Calculated properties

- Sb$_{2}$Se$_{2}$Te (R$\bar{3}$m, No. 166), biaxial ε$_{∥}$ = +1%, (0001) plane: HSE06@PBE theoretical direct band gap 0.427 eV
- Sc$_{2}$TaNbO$_{8}$ (P2, No. 3): vdW-DF2 theoretical band gap 3.60 eV